Calculated properties

1. CoCuIn2 (space group P4/mmm): PBEsol (remark: not the ground state) density of states within about 0.2 eV of the Fermi level 0.399 states/eV per atom, mean Fermi velocity 5.931 10⁵ m/s, spin polarisation near the Fermi level -15.85 %, largest spin moment on one atom 0.685 μB, Drude plasma energy (mean over directions) 5.480 eV, Drude plasma energy (in the basal plane) 5.537 eV